DFT results

## Sc4FeTe (C2/c, monoclinic)
SevenNet-l3i5 (machine-learned potential) results
lowest ω_opt(Γ) (< 0 if imaginary): 65.96 cm^-1

## PtCu3 (I4/mmm, tetragonal), (100)-oriented surface, 7.4 Å thick
MVS results
remark: doubtful
work function: 4.71 eV

## Sr2PdIn2Sn4 (I4/mmm, tetragonal), (101)-oriented surface, 17.0 Å thick
r²SCAN+D3(BJ)-ATM results
surface energy: 0.63 J/m²

## Cu4In3AlO8 (C2/m, monoclinic), neutral vacant Cu site (VCu) (2-fold site), 32-atom host supercell
r²SCAN+D4 results
total spin moment m_s of the cell: 1 Bohr magnetons
highest spin magnetic moment among all atomic sites: 0.150 Bohr magnetons

## MnRuFeAl (R3m, rhombohedral), neutral Ru antisite on the Mn site (RuMn), 32-atom host supercell
PBEsol results
density of states within about 0.4 eV of the Fermi energy: 0.668 states/eV per atom
total spin moment m_s of the cell: 0.048 Bohr magnetons
highest spin magnetic moment among all atomic sites: 2.381 Bohr magnetons

## CaLaPd4Ga2 (P-6m2)
r²SCAN+SOC results
remark: doubtful: it includes the strain energy of another functional's geometry
formation energy per atom: -0.81 eV/atom

## Co4Al5Si (P-1, triclinic)
HSE06 results
density of states within about 0.4 eV of the Fermi energy: 0.372 states/eV per atom

## PbSnSSe (P21/m), neutral Sn vacancy, 32-atom cell, from the pure elements
PBEsol results
energy of formation: 1.29 eV

## HfTiTaPd (P4mm, tetragonal), Zr replacing Ti (ZrTi), substitution level 1/8
r2SCAN results
density of states within about 0.4 eV of the Fermi energy: 0.864 states/eV per atom

## Sc2Co2Si (C2/c, monoclinic)
HSE06 results
density of states within about 0.2 eV of the Fermi energy: 0.578 states/eV per atom

## SbSe2, sheet
HSE06 results
calculated HOMO-LUMO gap: 0.000 eV

## MgSeO4 (I-4, tetragonal)
LDA results
calculated bandgap energy: 4.21 eV

## MnGaAl (P42/mmc, tetragonal), neutral Ga antisite on the Mn site (GaMn), 24-atom host supercell
r2SCAN results
density of states within about 0.4 eV of the Fermi energy: 0.403 states/eV per atom
spin polarization P close to the Fermi level: -12.81 %
total spin moment m_s of the cell: 12.72 Bohr magnetons
highest spin magnetic moment among all atomic sites: 2.536 Bohr magnetons

## beta-PbO2 (P42/mnm, tetragonal), Cu replacing Pb (CuPb), substitution level 1/8
r²SCAN+rVV10 results
energy of substitution: 3.56 eV

## Pt2Al3 (P-3m1), Bi substituting for Pt, 1 in 12
r²SCAN+SOC results
density of states within about 0.4 eV of the Fermi energy: 0.220 states/eV per atom

## InSb5Te9 (P31m)
mBEEF results
calculated bandgap energy: 0.23 eV